Simulation summary

formula, system, functional, remark, vacancy-hop activation energy relative to Cu self-diffusion (migration barrier difference minus binding energy) [eV]
Ru_Cu substitutional defect in amorphous Cu50Zr50, averaged over sites, r2SCAN meta-GGA, this method missed its lab check; a learned potential made the glass; some hops end in hardly any well; only 1 site gave a value; sites were chosen for an easy hop of the host's atom, -0.16
Mo_Cu substitutional defect in amorphous Cu50Zr50, averaged over sites, r2SCAN meta-GGA, this method missed its lab check; a learned potential made the glass; some hops end in hardly any well; some hops differ from the host atom's; only 1 site gave a value; sites were chosen for an easy hop of the host's atom, -0.55
Ag on Cu's site in amorphous Cu50Ta50, mean over sites, r2SCAN meta-GGA, this method missed its lab check; a learned potential made the glass; only 2 sites gave a value; sites were chosen for an easy hop of the host's atom, -0.39
Rh_Cu substitutional defect in amorphous Cu50Ta50, averaged over sites, PBEsol on r²SCAN geometries, the same calculation in r2SCAN missed its lab check; a learned potential made the glass; only 2 sites gave a value; sites were chosen for an easy hop of the host's atom, 0.00